Simulation summary

## RbPb2Br5 (I4/mcm)
r²SCAN+rVV10 results
rms displacement along one axis at 0 K (Rb): 0.057 Å
rms displacement along one axis at 0 K (Pb): 0.044 Å
rms displacement along one axis at 0 K (Br): 0.053 Å

## stannite Cu2HgSiTe4 (I-42m, no. 121)
r²SCAN + SOC results
remark: The undoped crystal's own electrons and holes change the coefficient by 10 μV/K or more up to 10¹⁸ per cm³ at 300 K, up to 10¹⁹ at 600 K and up to 10²⁰ at 900 K, and the second set's often at heavier doping and lower temperature too. Those values, of which some even have their sign reversed, hang on the gap, and on giving electrons and holes the same relaxation time. r2SCAN usually makes a gap too narrow. HSE06 gives these bands a gap of 0.65 eV
undoped conductivity over relaxation time (a, 300 K): 0.081 ×10¹⁸ per Ω m s
undoped conductivity over relaxation time (a, 600 K): 1.0 ×10¹⁸ per Ω m s
undoped conductivity over relaxation time (a, 900 K): 3.1 ×10¹⁸ per Ω m s
undoped conductivity over relaxation time (c, 300 K): 0.056 ×10¹⁸ per Ω m s
undoped conductivity over relaxation time (c, 600 K): 0.67 ×10¹⁸ per Ω m s
undoped conductivity over relaxation time (c, 900 K): 2.0 ×10¹⁸ per Ω m s

## Sr2MnNbO6 (I4/mmm, no. 139)
r²SCAN+U results
remark: has imaginary modes
most imaginary phonon frequency: -126 cm-1
highest phonon frequency: 851 cm-1

## Sr4CoNbO8 (Cmmm, no. 65), T = 300 K
r²SCAN+U results
cubic forces at classical thermal displacements percent of harmonic: 14
four phonon percent of heat carrying phonons scattering: 8
tunnelling percent of conductivity: 6